DFT (PBEsol) predicts that BaCu2As2 (I4/mmm) (at 20 GPa) has an average volume per atom of 16 A^3/atom.
r2SCAN+rVV10 predicts that PZT 50/50 (Pb2ZrTiO6) (P4/mmm, #123) has an average volume per atom of 13 A^3/atom.